DFT results

Re(NH$_{3}$)$_{2}$O(OH)$_{2}$·2H$_{2}$O (C2, monoclinic) by r2SCAN+rVV10 => density 3.52 g/cm³, energy above competing phases 37 meV/atom, cohesive energy 3.84 eV/atom
NaVTcO$_{5}$ (C2/c, monoclinic) by r²SCAN => density 4.12 g/cm³, cohesive energy 5.46 eV/atom
ZrTiCr2Ge2 (I4mm) by r²SCAN => volume 16.4 Å³/atom
AgInS2 (Fd-3m) by r²SCAN => energy of formation -0.53 eV/atom
FeNi$_{5}$Ge$_{2}$ (I4$_{1}$/amd, tetragonal) by r²SCAN => largest atomic moment 2.94 μB, magnetisation 0.46 T, size of the spin polarisation at Fermi level 23 %, lead of parallel spins over the best other order 5 meV per magnetic atom
Ba$_{3}$HfO$_{5}$ (P4/nmm, tetragonal) by r²SCAN => net moment 0.00 μB/atom
Mn$_{3}$Ge(1 0 0) surface (Pm-3n, cubic) by r²SCAN => surface energy 1.41 J/m2
Li$_{8}$SiSe$_{6}$ (I-4, tetragonal) by HSEsol => net moment 0.00 μB/atom
AgZn$_{5}$C$_{3}$ (P1, triclinic) by r²SCAN => net moment 0.00 μB/atom
NbMo$_{6}$S$_{8}$ (R-3, rhombohedral), j: 0.1, double counting: fixed, bands: pbesol, kelvin: 600 by PBEsol+DMFT at 600 K with J = 0.1 eV and a fixed double counting => magnetic ions' share of the states at the poorer edge of the gap by DMFT, taken as 0 if there is no gap or a wide band sets it 0.00 %
Ti2FeN (R-3m) by r²SCAN => density 5.65 g/cm³, energy above competing phases 174 meV/atom, cohesive energy 5.66 eV/atom, states at Fermi level 0.54 per eV per atom
SrFeSi$_{2}$O$_{6}$ (Ama2, orthorhombic) by r2SCAN+U => volume 14.4 Å³/atom
BaNi$_{2}$Cl$_{6}$ (Pnma, orthorhombic) by r2SCAN+U => density 3.64 g/cm³, energy above competing phases 69 meV/atom
Lu$_{2}$RuO$_{6}$ (I4/mmm, tetragonal) by r²SCAN (remark: the magnetic order is undecided) => largest atomic moment 0.54 μB, magnetisation 0.00 T, size of the spin polarisation at Fermi level 0.00 %, lead of parallel spins over the best other order -2 meV per magnetic atom
CuIrO$_{2}$ (Cm, monoclinic), no spin by r²SCAN => energy of formation -0.62 eV/atom
AlZr$_{3}$N$_{5}$ (Amm2, orthorhombic) by r²SCAN => net moment 0.00 μB/atom